Calculated properties

Crystal; System; Method; Remark; Result
breaking of the Si-Si bond in SiH₂-SiH₂ by HF₂⁻ in water (amorphous silicon modeled as the ring SiH₂(SiH₂)₃); 3 further explicit waters, etchant at 1 mol/L, associative path; ωB97M-V/C-PCM//B3LYP-D4; "this method missed its lab check; no saddle was found, so a constrained structure stands in for it"; ΔG of TS3 vs. separated reactants (Si-F bond forming, 2 H transfers, 25 °C) 38.6 kJ mol⁻¹
a-C:H network whose H atomic fraction is 36% (represented by C₉₆H₅₄); one HCl molecule, at one cell's lowest site, centred 2.78 Å from the nearest atom of the undisturbed glass, closest contact H to C 2.22 Å; r²SCAN+rVV10; "not checked against measurements; the glass is a bond-switching model; for the intact gas, which may also react with the glass"; "ΔE_sol (free gas → dissolved state, negative if exothermic) -0.62 eV; change in zero-point energy on dissolution 0.04 eV"
the gas-phase dissociation Ca(allyl)⁺ → Ca⁺ + allyl; -; ωB97M-V//ωB97X-D3(BJ); not checked against measurements; reaction energy for dissociation at 0 K 2.41 eV
Al- and F-doped o-ZrO₂ (Pca2₁), Al on 3.12% of cation sites and F on 1.56% of anion sites; stress-free, one quasi-random Zr31AlO63F cell, uniform polarization reversal with the polar and spacer layers swapping roles; r²SCAN+rVV10; -; "mean anion displacement relative to the cations 0.532 Å; effective charge of an anion over its travel -1.95 e"
glassy Ga₂O₃; "O atom (bonded to 3 Ga; 3.63 Å from the defect) at an O vacancy holding two H (charge +2; as one H on metal and a hydroxyl; the missing O was bonded to 4 Ga; nearest metals Ga at 1.8 Å, Ga at 2.1 Å, Ga at 2.2 Å, Ga at 2.4 Å and Ga at 3.3 Å)"; r2SCAN; "such values missed their lab check; a learned potential made the glass"; "¹⁷O quadrupole coupling constant (C_Q) 5.35 MHz; asymmetry η_Q of the quadrupole coupling tensor 0.52"
Br-loss channel forming MgCl⁻ in DEA to gaseous MgClBr; -; CCSD(T)//ωB97X-D3(BJ); not checked against measurements; thermochemical threshold at 0 K 2.53 eV
glassy InGaZnO₄; "O atom (bonded to 2 In and 1 Ga; 3.54 Å from the defect) at an O vacancy holding two H (charge 0; as one H on metal and a hydroxyl; the missing O was bonded to 3 In; nearest metals In at 2.0 Å, In at 2.1 Å, In at 2.3 Å, Zn at 3.0 Å and Zn at 3.2 Å)"; HSE06 on r²SCAN geometries; "such values missed their lab check; a learned potential made the glass; it may ionize in a larger cell; includes a lasting rearrangement of the glass"; ¹⁷O quadrupole coupling constant (C_Q) 5.22 MHz
MoN(CO) on Mo(110); -; rev-vdW-DF2; this method missed its lab check; formation energy referenced to solid Mo and gas-phase CH₄, H₂O, NH₃ and H₂ 0.31 eV
reaction Co(tmeda)Cl2* + Si* → Co(tmeda)Cl* + SiCl* on Co/Si-terminated CoSi(100); tmeda: tetramethylethylenediamine; rev-vdW-DF2; -; "r(Co···Cl) of the scissile bond in the transition structure 3.67 Å; Cl-Si bond length in the transition state (forming bond) 2.16 Å; magnitude of the imaginary frequency at the transition state in the rigid-slab approximation 20 cm-1; net atomic Bader charges summed over the adsorbate in the transition state -0.31 e; E_ZPE(TS) − E_ZPE(IS) 0.00 eV"
amorphous In-Ga-Zn oxide (In:Ga:Zn = 4:1:1); "O atom (neighbours Zn at 1.97 Å (which has 4 O), In at 2.16 Å (5 O), In at 2.21 Å (4 O), In at 2.29 Å (6 O); 2.87 Å from the defect) at an O vacancy (charge +1; the missing O was bonded to 3 In and 2 Zn; nearest metals In at 2.4 Å, Zn at 2.4 Å, In at 2.5 Å, Zn at 2.5 Å and In at 2.6 Å)"; HSE06 on r²SCAN geometries; "a learned potential made the glass; it may ionize in a larger cell; this form is never the stable one in HSE06"; "s-like net spin within the atom's PAW radius 0.009 electrons; p contribution to the atom's net spin in its projector augmented-wave (PAW) sphere 0.056 electrons"
gaseous FeF(CO)3; name: tricarbonylfluoroiron; ωB97M-V//ωB97X-D3(BJ); spin-contaminated; "Fe 3d weight in the excess-electron MO of the relaxed anion 70 %; C 2s weight in the excess-electron MO of the relaxed anion 10 %; C 2p weight in the excess-electron MO of the relaxed anion 8 %; F 2p weight in the excess-electron MO of the relaxed anion 5 %; root-mean-square (RMS) radius of the orbital occupied by the extra electron in the geometry-optimized anion 1.2 Å"
amorphous SiO2 with 4.1 OH per nm²; reaction O-H* + HfCpCl3 → O-HfCl3* + CpH (HfCpCl3 = trichloro(cyclopentadienyl)hafnium), 1.45 nm² cell, gas at 10 Pa; transition-state theory on ωB97M-V//r²SCAN+rVV10; "r2SCAN+rVV10 missed its lab check on sticking probabilities; includes a surface proton's move; one patch of a glass that a learned potential made; the adsorbed and transition states count from slightly different forms of the surface; the reference surface relaxed to a lower form; the slab has a lower form; with estimated vibrations"; "log10 of the net turnover frequency in s⁻¹ at 150 °C, neglecting competing reactions -4.1; log10 of the net turnover frequency in s⁻¹ at 250 °C, neglecting competing reactions -3.7; log10 of the net turnover frequency in s⁻¹ at 350 °C, neglecting competing reactions -3.5; log10 of the net turnover frequency in s⁻¹ at 450 °C, neglecting competing reactions -3.4"